Crystal  Space group  Functional  Remark  Alloy formation enthalpy from the I-4 parent compounds AgInGeS4 and AgInGeTe4 [meV/atom]
Ag1 Ge1 In1 S2 Te2  #5  RPA@r2SCAN  doubtful: it includes the strain energy of another functional's geometry  20.89